Calculated properties

Within WC, Ga2Nb3C in P4132, #213 (remark: doubtful: it includes the strain energy of another functional's geometry) is found to have a ΔHf of -0.50 eV atom⁻¹. AlAgSe2O8 in C2/m, #12 was studied in MACE-MPA-0 (machine-learned potential), where its ΔHf equals -1.21 eV atom⁻¹. Within DFT (PBEsol), Ru5Mn3Ta4Hf4 in P-43m, #215 is found to have a ΔHf of -0.44 eV atom⁻¹. Ni5GeAs2 in Immm, #71 was studied in DFT-LDA (remark: doubtful: it includes the strain energy of another functional's geometry), where its ΔHf equals -0.26 eV atom⁻¹. Al3PdCa2 in P63/mmc, #194 was studied in DFT (PBEsol), where its ΔHf equals -0.57 eV atom⁻¹. Within BEEF-vdW, SnPd2BaSb in P21/m, #11 (remark: doubtful: it includes the strain energy of another functional's geometry) is found to have a ΔHf of -0.75 eV atom⁻¹. Within hybrid DFT (HSE06), CuLa4O7 in C2/m, #12 is found to have a ΔHf of -3.02 eV atom⁻¹. Within hybrid DFT (HSE06), SnIn5Ag2 in Cm, #8 (remark: doubtful: it includes the strain energy of another functional's geometry) is found to have a ΔHf of 0.05 eV atom⁻¹. Bi2Mg2Sr in C2/m, #12 was studied in DFT (PBEsol), where its ΔHf equals -0.55 eV atom⁻¹. SrMg2As2 in P-3m1 was studied in DFT-LDA (remark: doubtful: it includes the strain energy of another functional's geometry), where its ΔHf equals -0.99 eV atom⁻¹. Within DFT (PBEsol), Ru6WTi5 in Immm, #71 is found to have a ΔHf of -0.59 eV atom⁻¹. Within MS-B86bl, InK4Br5 in I4/m, #87 (remark: doubtful: it includes the strain energy of another functional's geometry) is found to have a ΔHf of -1.55 eV atom⁻¹. PtRh2Ru7 in P-6m2, #187 was studied in r2SCAN+rVV10 (remark: doubtful: it includes the strain energy of another functional's geometry), where its ΔHf equals 0.01 eV atom⁻¹. Al4AuPdY2 in Amm2, #38 was studied in DFT (r2SCAN), where its ΔHf equals -0.81 eV atom⁻¹. PbGeSi16C2 in Cm was studied in hybrid DFT (HSE06) (remark: doubtful: it includes the strain energy of another functional's geometry), where its ΔHf equals 0.31 eV atom⁻¹. Within DFT (r2SCAN), Ga3Al2B3P8 in P222 is found to have a ΔHf of -0.36 eV atom⁻¹. Cu3SrSi2 in P63/mmc, #194 was studied in hybrid DFT (HSE06) (remark: doubtful: it includes the strain energy of another functional's geometry), where its ΔHf equals -0.18 eV atom⁻¹. La12AlLu2YO4 in Pmm2, #25 was studied in r2SCAN+D3(BJ), where its ΔHf equals -1.29 eV atom⁻¹. Within TM, zircon VScO4 is found to have a ΔHf of -2.95 eV atom⁻¹. ZnCaSbH in R3m, #160 was studied in DFT (r2SCAN), where its ΔHf equals -0.63 eV atom⁻¹. Within DFT (r2SCAN), Ga5Mg in C2/m, #12 (remark: doubtful: it includes the strain energy of another functional's geometry) is found to have a ΔHf of 0.01 eV atom⁻¹. NbZr3C2N2 in R-3m, #166 was studied in r2SCAN+SOC (remark: doubtful: it includes the strain energy of another functional's geometry), where its ΔHf equals -1.45 eV atom⁻¹. Within DFT (PBEsol), ordered Mg0.125Hg0.125Zn0.75S0.5Te0.5 in Pm, #6 is found to have a ΔHf of -0.51 eV atom⁻¹. Ni2YSb2 in P4/nmm, #129 was studied in hybrid DFT (HSE06) (remark: doubtful: it includes the strain energy of another functional's geometry), where its ΔHf equals -0.70 eV atom⁻¹. ScLu3CS3 in Amm2, #38 was studied in PET-OMAD-S (machine-learned potential), where its ΔHf equals -1.60 eV atom⁻¹. Ga2PtHf2 in C2/m, #12 was studied in SevenNet-l3i5 (machine-learned potential), where its ΔHf equals -0.74 eV atom⁻¹. A15 InNb3 was studied in hybrid DFT (HSE06) (remark: doubtful: it includes the strain energy of another functional's geometry), where its ΔHf equals -0.05 eV atom⁻¹. In2SnSe in I-42d was studied in SCAN (remark: doubtful: it includes the strain energy of another functional's geometry), where its ΔHf equals -0.29 eV atom⁻¹. Cs3F2Cl in P-3m1 was studied in DFT-LDA (remark: doubtful: it includes the strain energy of another functional's geometry), where its ΔHf equals -2.56 eV atom⁻¹. In4Ga2PAs5 in Pm was studied in DFT (PBEsol), where its ΔHf equals -0.22 eV atom⁻¹. Within vdW-DF, TiCaBaSe4 in P21/m, #11 (remark: doubtful: it includes the strain energy of another functional's geometry) is found to have a ΔHf of -1.79 eV atom⁻¹. NiCuSrF6 in C2, #5 was studied in r2SCAN+rVV10, where its ΔHf equals -2.77 eV atom⁻¹.